binary-encounter-Bethe (BEB) theory on G0W0 levels//ωB97X-D3(BJ) run on gaseous SbO2(OH), name: hydroxodioxoantimony (remark: not checked against measurements) finished: ⟨σ_ion v⟩ for Maxwellian electrons at kT_e = 2 eV = 1.2e-16 m³/s, ⟨σ_ion v⟩ for Maxwellian electrons at kT_e = 3 eV = 1.2e-15 m³/s, ⟨σ_ion v⟩ for Maxwellian electrons at kT_e = 5 eV = 9.3e-15 m³/s, ⟨σ_ion v⟩ for Maxwellian electrons at kT_e = 10 eV = 5.4e-14 m³/s
DFT-PBEsol run on Mg_2 cluster on α-cristobalite SiO2(101) (2.4 OSiMe3/nm², 2.4 OH/nm²), lowest-energy structure found, unreacted with the surface (remark: the same calculation in r2SCAN+rVV10 missed its lab check; an atom lies within the surface; includes the cost of raising sunken adatoms to the surface) finished: cluster binding energy per atom vs. separated adatoms on the surface (positive = bound) = 0.06 eV, detachment energy of one atom to an isolated adatom = 0.12 eV
HSE06 at r2SCAN's lattice run on indium phosphide (InP), In-site vacancy neighboring O substituting for P, defect charge -2, point group C3v (remark: the cell may be too small) finished: average distance between the defect O and its 3 neighbouring In atoms in a supercell of 64 lattice sites sampled at a single k-point = 2.187 Å
rev-vdW-DF2 run on one rhodium atom incorporated on the molybdenum sublattice of Mo3Si at 2.4 Å below the silicon-terminated (110) face (remark: this method missed its lab check on pure metals) finished: substitutional energy of Rh at the Mo site (μ_Rh and μ_Mo from the pure solids) = 0.31 eV, segregation energy E_seg with respect to the same type of site at a depth of 4.1 Å (negative if this site is favoured) = -0.28 eV
r2SCAN-D4/SMD//B3LYP-D4 run on wet-chemical oxidation of the Si-Si bond in the SiGe model cluster Si(OH)3-Si(SiH3)2GeH3 by aqueous HO2⁻, 3 extra explicit H2O, [etchant] = 1 M, multistep oxidation pathway (remark: this method missed its lab check) finished: ΔG‡ at 25 °C (maximum rise in G from the reactants or any prior minimum) = 42.3 kJ/mol, log10 of the Eyring rate constant per bond (s⁻¹) at 25 °C and 1 M etchant = 5.4
r2SCAN on HSE06 geometries run on gallium nitride (GaN), F substituting for N neighboring Cd substituting for Ga, charge 0, spin 1/2, about C1 symmetry, nucleus: N with 4 Ga at 1.93 to 1.95 Å, 1.94 Å from the atom with the most spin, the higher in isotropic coupling's size of 2 such (remark: this charge is never the stable one) finished: ¹⁴N quadrupole coupling constant e²qQ/h = -0.19 MHz, spin density integrated over the atom's Voronoi cell = 0.078 electrons
ωB97M-V/C-PCM//B3LYP-D4 run on cleavage of the SiHF-Si back bond (the Si-Si bond) by aqueous HF2⁻ and NH4⁺ on an edge of a ten-atom Si cluster capped with H, representing a Si(100) face, associative reaction path, 1 M etchant as a preformed complex, 3 added explicit waters (remark: this method missed its lab check; no saddle was found, so a constrained structure stands in for it) finished: G(TS2) − G(separated reactants) for the Si–Si bond-breaking step at 25 °C = 63.0 kJ/mol
DFT-PBEsol run on Zn/W2N(001) (single adatom, clean surface, tetragonal β-Mo2N structure type), without surface reaction (remark: the same calculation in r2SCAN+rVV10 missed its lab check; the surface is metastable, as it has a lower form) finished: energy required to remove the adatom from the surface to vacuum as a free atom = 2.01 eV
r2SCAN+rVV10 run on x = 1.5 composition of a-SiOₓ modeled by Si44O66, one triplet O2 molecule, at one cell's bottleneck, in a ring of 7 Si and 5 O atoms, centred 1.99 Å from the nearest atom of the undisturbed glass, closest contact O to O 2.43 Å (remark: not checked against measurements; the glass is a bond-switching model; the search can miss sites where the gas takes an electron or reacts) finished: E_a for permeation (highest transition state on the easiest route through the glass vs. the free gas) = 0.94 eV, diffusion barrier (highest point on the lowest-barrier path through the glass, relative to the lowest-energy site) = 1.26 eV, ΔE_ZPE for the barrier to permeation = 0.05 eV
PBEsol on r2SCAN geometries run on RuAl (space group Pm-3m), Y migration by the vacancy mechanism, on Ru's site, paired with a vacancy of Ru (remark: not checked against measurements; an upper bound; activation energies built on it missed their lab check) finished: migration barrier in all three dimensions = 2.20 eV, E_saddle,max (solute hops) − E_min (solute–vacancy pair) = 1.14 eV
r2SCAN on HSE06 geometries run on aluminum nitride (AlN), vanadium substituting for Al, charge +1, spin 1/2, about Cs symmetry, nucleus: Al with 4 N at 1.87 to 1.92 Å, 3.15 Å from the atom with the most spin, mean of 2 alike (remark: sensitive to the k-mesh) finished: e²qQ/h of ²⁷Al = 3.51 MHz, spin density integrated over the atom's Voronoi cell = 0.005 electrons
rev-vdW-DF2 run on CH3CH2I* → C2H5* + I* step on an Ru(0001) surface pre-dosed with 4.9 C2H5 per nm², A = 1.02 nm² (remark: this method missed its lab check on clean surfaces' barriers; the layer has a lower arrangement that the search missed; the program warned about an electronic state; the search may have missed a lower arrangement of the layer) finished: energy barrier for the surface reaction from the adsorbed initial state = 0.42 eV, reverse E_a relative to isolated adsorbed products = 1.96 eV, E_TS(covered) − E_TS(clean), both relative to the gas phase = 0.90 eV